Calculated properties

Compound; Space group; System; Method; Remark; Result
(0 0 1)-oriented rock-salt RbCl surface; -; 13.1 Å film; PBE+D3; -; ionization energy 6.03 eV
(11-20)-oriented rhombohedral SrPbF4 surface; R-3m; 8.3 Å film; HSE06@PBE; -; ionization energy 7.22 eV
tetragonal WTiO4; I-4m2; -; MACE-MPA-0 (machine-learned potential); doubtful: it relaxed to a cell whose proportions differ from the given one's by over 8%; lowest optical phonon at the zone centre (negative if imaginary) -120.6 cm⁻¹
CoAgCu3; Imm2; (010) surface, 7.2 Å film; EAM (force field); -; surface energy 1.51 J/m2
PtNiSi2; Pmc21; (010) surface, 5.8 Å film; MACE-MPA-0 (machine-learned potential); -; surface energy 1.77 J/m2
tetragonal CaNiGeH; P4/nmm; -; PBEsol; -; energy of formation -0.57 eV/atom
hexagonal WMoN2; P6_3/mmc; Ti_{W}, 1 in 8; PBE; -; density of states within about 0.4 eV of the Fermi level 0.326 states/eV per atom
YBiO2Cl2; -; sheet; PBEsol; -; electron affinity 3.21 eV